Calculations on S on O's site in monoclinic ZrO2 in P21/c (charge +3, spin 1/2, on the O site with 3 Zr at a mean 2.09 Å, about C1 symmetry, nucleus: Zr with 7 O at 2.02 to 2.38 Å, 3.46 Å from the atom with the most spin) with HSE06 (remark: this charge is never the stable one) yield a quadrupole coupling eQVzz/h of ⁹¹Zr of 35.7 MHz, a field-gradient asymmetry η of 0.77, a net spin on the atom (in its Voronoi cell) of 0.007 electrons, a net s spin on the atom (in its PAW sphere) of 0.001 electrons, a net p spin on the atom (in its PAW sphere) of 0.001 electrons and a net d spin on the atom (in its PAW sphere) of 0.004 electrons.

Calculations on Rh_{Hf} in ordered Hf₀.₅Zr₀.₅O₂ in No. 7 (polar orthorhombic phase, Hf and Zr in alternate (001) planes, charge +1, spin 1, about C1 symmetry, nucleus: Zr with 7 O at 2.03 to 2.33 Å, 3.4 Å from the atom with the most spin) with r2SCAN on HSE06 geometries (remark: not checked against measurements; the sign means little, as η is near 1) yield a quadrupole coupling eQVzz/h of ⁹¹Zr of -25.5 MHz.